Computed values

Calculations on an O atom (of a hydroxyl; neighbours Zn at 2.04 Å (which has 5 O), Ga at 2.17 Å (6 O), In at 2.32 Å (6 O); H at 0.986 Å; 0.99 Å from the defect) at interstitial H (charge +1; as a hydroxyl; nearest metals Zn at 2.2 Å, In at 2.6 Å, Ga at 2.7 Å, In at 2.8 Å and Ga at 2.9 Å) in amorphous InGaZnO4 with LAK on r²SCAN geometries (remark: such values missed their lab check; a learned potential made the glass) yield a quadrupole coupling C_Q of ¹⁷O of -5.21 MHz and a field-gradient asymmetry η of 0.46.